Computed values

compound & space group & case & method & remark & result \\
\hline
amorphous phase of In-Ga-Zn-O with 2:1:3 cation stoichiometry & - & O atom (bonded to 1 In, 1 Ga and 2 Zn; 3.04 Å from the defect) at an O vacancy (charge 0; the missing O was bonded to 1 In, 2 Ga and 1 Zn; nearest metals Ga at 1.5 Å, In at 1.9 Å, Zn at 2.0 Å, Ga at 2.4 Å and In at 3.2 Å) & LAK on r2SCAN geometries & such values missed their lab check; a learned potential made the glass & quadrupole coupling C_Q of ¹⁷O -1.39 MHz \\
reaction Ir(MeCp)(chd)* → Ir(cyclo[CH2CHCHCHCHCH])(MeCp)* + H* on Ir(111) precovered with 5.0 O per nm² & - & 1.61 nm² cell, chd: 1,3-cyclohexadiene & rev-vdW-DF2 & this method missed its lab check on clean surfaces' barriers & activation barrier from the adsorbed reactant 0.39 eV; energy of the transition state less that on the clean surface, both relative to the gas -0.30 eV \\
LiLuSn & P63mc & r2SCAN structure & r2SCAN meta-GGA & - & ballistic conductance per area (across the (0001) plane) 0.125 ×10¹⁵ S/m²; ballistic conductance per area (across the (10-10) plane) 0.145 ×10¹⁵ S/m²; ballistic conductance per area (across the (11-20) plane) 0.147 ×10¹⁵ S/m²; ballistic conductance per area (across the (10-11) plane) 0.139 ×10¹⁵ S/m² \\
Mo & Im-3m & dissolved W & RPBE on r2SCAN geometries & the same calculation in r2SCAN missed its lab check on differences between solutes & equilibrium activation energy of diffusion by vacancies, from its most stable site 4.23 eV \\